With LAK on r2SCAN geometries, we obtain for an O atom (bonded to 1 In, 1 Ga and 1 Zn; 3.66 Å from the defect) (the higher in coupling of 2 such) at interstitial H (charge +1; as a hydroxyl; nearest metals Ga at 2.5 Å, Zn at 2.5 Å, Zn at 2.7 Å, Ga at 2.7 Å and Ga at 2.8 Å) in amorphous InGaZnO4 (remark: such values missed their lab check; a learned potential made the glass; includes a lasting rearrangement of the glass) a ¹⁷O quadrupolar coupling constant C_Q of 4.84 MHz.

Calculations on AlMe3 adsorbed on Si0.5Ge0.5(100)-(2×1), with one H on each dimer atom (non-dissociative adsorption, θ = 0.82 nm⁻²) with RPBE-D3//r2SCAN+rVV10 (remark: not checked against measurements; one random arrangement of the alloy; counts from the monomer, though the vapour can be largely dimers; at best metastable, as a reacted form is lower in r2SCAN+rVV10) yield an adsorption energy (negative if bound) of -0.48 eV.

With HSE06 hybrid DFT, we obtain for the F(O)–V(Si) complex in sinoite (Si2N2O) (charge -2, spin 1/2, about C1 symmetry, nucleus: N with 2 Si at 1.62 Å, 3.11 Å from the atom with the most spin) an a_iso(¹⁴N) of 8.23 MHz, an axial part b of the ¹⁴N hyperfine interaction (A∥ = a_iso + 2b) of 1.61 MHz, an atomic spin population (Voronoi partitioning) of 0.031 electrons, a s-projected spin magnetization within the atom's PAW sphere of 0.003 electrons and a p-orbital spin population in the atom's PAW sphere of 0.021 electrons.

Calculations on an N dangling bond (backed by three Ga) near the interface of Al2SiO5 on GaN(0001) (1.0 Å into the GaN from interface 2, the N face, (000-1), of GaN against Al2SiO5, total charge 0, reaction: N• + H2 → N-H + H) with r2SCAN+rVV10 + transition-state theory with a kT/h prefactor (remark: one path at one site in one model; not checked against measurements) yield a log10 of the forward rate constant (s⁻¹) from the ZPE-corrected barrier at 125 °C of 10.9, a log10 of the forward rate constant (s⁻¹) from the ZPE-corrected barrier at 400 °C of 12.0, a log10(k_rev/s⁻¹) with zero-point energy correction at 125 °C of 6.2 and a log10(k_rev/s⁻¹) with zero-point energy correction at 400 °C of 9.2.

With DFT (PBEsol), we obtain for the band of the antisymmetric As-Cl stretch of Cl bonded to As (one mode per cell) at the reacting site after the step AsCl3(g) → AsCl2* + Cl* (at the two atoms of one dimer (bare Si and bare Si)) on Cl/Si(001)-(2×1) (fully covered apart from the reacting sites) (2.4 nm² surface cell) (remark: not checked against measurements; the product may have lower forms) an IR intensity per cell with the field normal to the surface of 0.6 km/mol.

Calculations on the reaction O-H* + MoO2Br2 → O-MoOBr2(OH)* on Cu2O(100) with 5.6 bridging OH per nm² (a model of copper's native oxide) (1.43 nm² cell) with r2SCAN+rVV10 (remark: this method missed its lab check on barriers; an electron probably moves on adsorption) yield a barrier height measured from the adsorbed state of 1.17 eV.

With RPBE//rev-vdW-DF2, we obtain for CH2C(O)CHC(C)O(ads) → CHC(O)CHC(C)O(ads) + H(ads) on the Mo(111) surface an intrinsic activation energy of the surface step, from the adsorbed reactant of 1.23 eV.

Calculations on the reaction Mo(cht)(CO)3 → Mo(cht)(CO)2* + CO* (Mo(cht)(CO)3 = tricarbonyl(cycloheptatriene)molybdenum) on bare ruthenium(0001) (surface cell area 1.01 nm²) with r2SCAN+rVV10 (remark: this method missed its lab check on barriers; a higher saddle may lie on the way; a lower path may exist) yield an ETS − E(separated reactants) of -4.57 eV.

With r2SCAN+rVV10, we obtain for the reaction P (second layer) + Si (top layer) → P (top layer) + Si (second layer) (direct exchange between the top two layers; the two bonded atoms swap places directly, with no adatom or vacancy to help) on clean Si(001)-2×1 at an in-plane strain of −3.0% (2.22 nm² supercell) (remark: not checked against measurements) a reaction energy of -0.69 eV and a reaction energy for forming the product at the most favourable site found of -0.75 eV.

With ωB97M-V/SMD//B3LYP-D4 with no outer waters, we obtain for the [Ni(NH3)(H2O)5]²⁺ complex in water (octahedral triplet, two unpaired electrons) a WBI(Ni–NH3) of 0.25, a Ni–Ow Wiberg bond index (min) of 0.15 and a Ni–H₂O Wiberg bond order (highest value) of 0.16.

With HSE06 on r2SCAN+rVV10 geometries, we obtain for Al/Sb-substituted TiO2 with the α-PbO2 crystal structure (1 Ti-site Al and 1 Ti-site Sb per 8 f.u.) (most stable configuration found, fully relaxed cell, C2 symmetry) (remark: not checked against measurements; the α-PbO2-type cell's phonons weren't tested) a calculated VBM–CBM gap of 3.8 eV.

Calculations on SnO2 (P42/mnm) doped on the O site at an atomic ratio S/(S+O) of 3.12% (1.7×10²¹ cm⁻³) (periodic array of neutral dopants, at the undoped r2SCAN lattice, site symmetry m, no spin-orbit coupling) with HSE06 on r2SCAN geometries (remark: this method missed its lab check; another form is close in energy, and other methods may prefer it; other states lie between the host-like edges) yield a calculated ΔEg on doping (host-like band edges) of 0.311 eV.

Calculations on the gas-phase dissociation SiH2(nPr) → SiH2 + nPr with PBE0-D3(BJ)//ωB97X-D3(BJ) (remark: not checked against measurements) yield a BDE at 0 K of 2.75 eV.

With ωB97M-V/SMD//B3LYP-D4 with no outer waters, we obtain for the uncharged aqueous species [Ti(C4H6NO4)(OH)3(H2O)] (distorted octahedral, singlet, ligand bound by 1 amine N and 1 carboxyl O, protonated at carboxyl O; ligand, in any protonation state: L-aspartate) a WBI of the Ti–O bond to the ligand's carboxyl group of 0.48, a ligand amine N–Ti Wiberg bond order of 0.33, a smallest Wiberg bond order among the Ti–OH bonds of 0.93, a largest Wiberg index between titanium and any coordinated OH⁻ of 0.97 and a Ti–OH2 Wiberg bond index of 0.23.

Calculations on the Si-C bond-breaking step in wet etching of low-k SiCOH (modeled by the SiF3-CH3 cluster) by aqueous HF2⁻ (4 additional explicit H₂O, etchant at 1 mol L⁻¹, associative reaction path) with ωB97M-V/SMD//B3LYP-D4 (remark: this method missed its lab check) yield an electronic part (gas phase) of the Gibbs activation barrier at 25 °C of 69.5 kJ mol⁻¹, a ΔΔG‡_solv (continuum model, 25 °C) of -23.1 kJ mol⁻¹, a zero-point correction to the Gibbs free energy barrier at 25 °C of 4.7 kJ mol⁻¹, a thermal correction to ΔH‡ at 25 °C (ZPE not included) of -2.5 kJ mol⁻¹ and an activation entropy term −TΔS‡ at 25 °C of 59.1 kJ mol⁻¹.

With ωB97M-V//r2SCAN+rVV10, we obtain for the reaction HfCl* + F* + SiCl4(g) → HfCl2* + SiFCl3(g) at a top Hf atom (originally bonded to 5 F and 1 O) on a-HfO2 with an areal fluorine density of 6.7×10¹⁴ cm⁻² (1.19 nm² supercell) (remark: not checked against measurements; a state may be metastable; one patch of a glass that a learned potential made; the surface is metastable, as it has a lower form) a ΔE_uptake of the ligand of -0.29 eV.

Calculations on gaseous IrO2Cl (name: chlorodioxoiridium) with ωB97M-V//ωB97X-D3(BJ) yield an electronic energy of the triplet state with respect to the singlet state of 0.57 eV.

Calculations on the Σ29 (423)[11-2] symmetric tilt grain boundary in fluorite CoSi2 with r2SCAN meta-GGA (remark: not checked against measurements; may include another fault beside the boundary; a lower structure may exist) yield an excess energy of the grain boundary per unit area of 1.324 J/m² and a grain boundary excess volume per unit area of 0.24 Å.

With rev-vdW-DF2//r2SCAN+rVV10, we obtain for the reaction [C6H4N3]* + Ru(EtCp)2 → EtCp* + [C6H4N3]Ru(EtCp) (Ru(EtCp)2 = bis(ethylcyclopentadienyl)ruthenium) at a full inhibitor layer of benzotriazole (bound by benzotriazole + OH* → C6H4N3* + H2O; 2.1 per nm²), less one molecule per cell, on amorphous SiO2 with 4.1 OH per nm² (1.45 nm² cell) (remark: not checked against measurements; one patch of a glass that a learned potential made; the reference layer relaxed to a lower form; the separated products may be too high; the slab has a lower form) an energy of the separated products relative to the separated reactants of 2.65 eV.

With a collision-limit estimate on CCSD(T)//PBE0-D3(BJ) with Lindemann falloff, we obtain for the gas-phase reaction SiI3CH3 → SiI2CH3 + I (remark: not checked against measurements) a log10 of the upper-bound first-order rate constant (s⁻¹) at 300 °C under 100 Pa of N2 of -9.3.

Calculations on perovskite SrTiO3 with 1 Sr replaced by La and 1 Ti by Al in a supercell of 4 formula units (lowest-energy configuration found, zero stress) with DFT (PBEsol) (remark: not checked against measurements) yield a relative energy ΔE referenced to 0.75 perovskite SrTiO3 and 0.25 perovskite LaAlO3 of 29.1 meV per formula unit.

With LAK on r2SCAN geometries, we obtain for a Ga atom (bonded to 4 O at 1.81 to 1.89 Å) (the higher in coupling of 2 such) in a-InGaZnO (In:Ga:Zn = 1:3:2) (defect-free, melt-quenched sample 7) (remark: such values missed their lab check; a learned potential made the glass; the sign means little, as η is near 1) a C_Q (e²qQ/h) of ⁷¹Ga of 14.2 MHz.

Calculations on the Si-N bond-breaking step for H-rich SiN_x:H or polysilazane (cluster model SiH3-NHSiH3) reacting with the HF/H3O⁺ pair in water (with 3 extra water molecules treated explicitly, 1 mol L⁻¹ preassembled etchant, via an associative pathway) with r2SCAN-D4/SMD//B3LYP-D4 (remark: this method missed its lab check) yield a complexation free energy at 25 °C (reactant complex minus separated reactants) of 21.5 kJ mol⁻¹, a G_rel of the Si–F bond-forming, H-transfer transition state TS1 (25 °C, zero at separated reactants) of 33.0 kJ mol⁻¹, a Gibbs free energy change for forming the intermediate adduct from the separated reactants at 25 °C of -21.3 kJ mol⁻¹, a relative free energy of TS2 at 25 °C (Si-N cleavage, separated reactants taken as zero) of -5.7 kJ mol⁻¹ and a G_rel of the product complex (25 °C, reference: infinitely separated reactants) of -40.6 kJ mol⁻¹.

With PBEsol on rescaled r2SCAN geometries, we obtain for a free-standing 0.87 nm thick (111) film of TiSi2 in Fddd (a < b < c, 14 atomic layers thick, both surfaces Si-terminated, cut 0.28 Å above the next Si plane) (remark: not checked against measurements; partly reconstructed from the ideal cut) an excess energy with respect to bulk at 0 K with diamond-cubic silicon as the reference for surplus atoms of 0.405 eV per atom and a nominal-area surface energy γ (0 K, excess atoms at the chemical potential of bulk Si in the diamond structure) of 2.03 J/m².